Simulation summary

We ran r²SCAN+rVV10 on FrSn5Cl11 (No. 12) and found that its average partial charge on francium by Bader partitioning is 0.89 e, its average partial charge on tin by Bader partitioning is 1.33 e and its average partial charge on chlorine by Bader partitioning is -0.69 e. When CeMgTcN3 (No. 11) is calculated with DFT (r2SCAN), the average partial charge on cerium by Bader partitioning is 1.97 e, the average partial charge on magnesium by Bader partitioning is 1.70 e, the average partial charge on technetium by Bader partitioning is 1.11 e and the average partial charge on nitrogen by Bader partitioning is -1.59 e. We ran r²SCAN+rVV10 on CsRb2TlCl6 (No. 148) and found that its average partial charge on cesium by Bader partitioning is 0.87 e, its average partial charge on rubidium by Bader partitioning is 0.88 e, its average partial charge on thallium by Bader partitioning is 1.41 e and its average partial charge on chlorine by Bader partitioning is -0.67 e. We ran DFT (r2SCAN) on Li5Ba2As3 (Cmc21) and found that its average partial charge on lithium by Bader partitioning is 0.86 e, its average partial charge on barium by Bader partitioning is 1.26 e and its average partial charge on arsenic by Bader partitioning is -2.27 e. When CaMgGe (Pnma) is calculated with DFT (r2SCAN), the average partial charge on calcium by Bader partitioning is 1.35 e, the average partial charge on magnesium by Bader partitioning is 1.47 e and the average partial charge on germanium by Bader partitioning is -2.83 e. We ran DFT (r2SCAN) on Li2As (P-62c) and found that its average partial charge on lithium by Bader partitioning is 0.86 e and its average partial charge on arsenic by Bader partitioning is -1.72 e. We ran DFT (r2SCAN) on LaMgPd (No. 51) and found that its average partial charge on lanthanum by Bader partitioning is 1.26 e, its average partial charge on magnesium by Bader partitioning is 1.00 e and its average partial charge on palladium by Bader partitioning is -2.26 e. When La3Pd3Ga8 (No. 71) is calculated with DFT (r2SCAN), the average partial charge on lanthanum by Bader partitioning is 1.46 e, the average partial charge on palladium by Bader partitioning is -0.74 e and the average partial charge on gallium by Bader partitioning is -0.27 e. When Rb2CaNiF6 (Fm-3m) is calculated with r²SCAN+U, the average partial charge on rubidium by Bader partitioning is 0.90 e, the average partial charge on calcium by Bader partitioning is 1.66 e, the average partial charge on nickel by Bader partitioning is 1.49 e and the average partial charge on fluorine by Bader partitioning is -0.83 e. When ScMg3Co8 (P3m1) is calculated with DFT (r2SCAN), the average partial charge on scandium by Bader partitioning is 1.49 e, the average partial charge on magnesium by Bader partitioning is 1.57 e and the average partial charge on cobalt by Bader partitioning is -0.78 e. We ran DFT (r2SCAN) on PtIn3 (Pnma) and found that its average partial charge on platinum by Bader partitioning is -1.29 e and its average partial charge on indium by Bader partitioning is 0.43 e. When ScAu4Al3 (No. 166) is calculated with DFT (r2SCAN), the average partial charge on scandium by Bader partitioning is 1.63 e, the average partial charge on gold by Bader partitioning is -1.73 e and the average partial charge on aluminum by Bader partitioning is 1.76 e. We ran DFT (r2SCAN) on Sr3Ge2O7 (No. 139) and found that its average partial charge on strontium by Bader partitioning is 1.60 e, its average partial charge on germanium by Bader partitioning is 2.54 e and its average partial charge on oxygen by Bader partitioning is -1.41 e. When Sc4Rh2CuZn (No. 166) is calculated with DFT (r2SCAN), the average partial charge on scandium by Bader partitioning is 1.53 e, the average partial charge on rhodium by Bader partitioning is -2.04 e, the average partial charge on copper by Bader partitioning is -1.12 e and the average partial charge on zinc by Bader partitioning is -0.94 e. When Cu2MnTi3(PO4)6 (No. 1) is calculated with r²SCAN+U, the average partial charge on copper by Bader partitioning is 1.11 e, the average partial charge on manganese by Bader partitioning is 1.99 e, the average partial charge on titanium by Bader partitioning is 2.50 e, the average partial charge on phosphorus by Bader partitioning is 3.91 e and the average partial charge on oxygen by Bader partitioning is -1.46 e. We ran DFT (r2SCAN) on VNi4Cu3 (No. 139) and found that its average partial charge on vanadium by Bader partitioning is 1.15 e, its average partial charge on nickel by Bader partitioning is -0.24 e and its average partial charge on copper by Bader partitioning is -0.07 e.